Calculated properties

NiAs-type NbS [#194] / isotropic Eliashberg theory in PBEsol / isotropic Eliashberg Tc 15.0 K
Cs2KO(NO2) [#108] / r2SCAN+rVV10 / mass per unit volume 3.74 g cm⁻³ / signed distance to the hull of all other phases (positive above) 46 meV atom⁻¹ / cohesion energy 3.36 eV per atom
Li3VO4 [#215], temperature: 300 / DFT (r2SCAN) / largest principal value of the r2SCAN BTE lattice thermal conductivity tensor at 300 K 19.32 W m⁻¹ K⁻¹ / worst-direction phonon thermal conductivity kph at 300 K (Boltzmann transport, r2SCAN) 19.32 W m⁻¹ K⁻¹ / lattice thermal conductivity anisotropy ratio κ_max/κ_min at 300 K (BTE, r2SCAN) 1.00 / r2SCAN-BTE orientationally averaged lattice thermal conductivity at 300 K in the isotopically pure limit 19.59 W m⁻¹ K⁻¹ / mean relative phonon linewidth at 300 K (BTE, r2SCAN) 1.1 % / proportion of κL due to wave-like phonon tunnelling at 300 K (Boltzmann equation, r2SCAN) 3 %
Zn4In3N5F2 [#119] / hybrid DFT (HSE06) / theoretical smallest direct gap 1.43 eV
Ba2Ca2Rh3H12 [#69] / DFT (PBEsol) / volume per atom 11.3 Å3/atom
SrHgPb [P63/mmc] / DFT (r2SCAN) / mass per unit volume 8.55 g cm⁻³ / signed distance to the hull of all other phases (positive above) 46 meV atom⁻¹ / cohesion energy 2.24 eV per atom / density of states at the Fermi level 0.14 per eV per atom
DyZnSn [#194] / DFT (r2SCAN) / mass per unit volume 8.36 g cm⁻³ / signed distance to the hull of all other phases (positive above) -64 meV atom⁻¹ / density of states at the Fermi level 0.15 per eV per atom
TiBrF3 [#36] / rev-vdW-DF2 / volume per atom 18.6 Å3/atom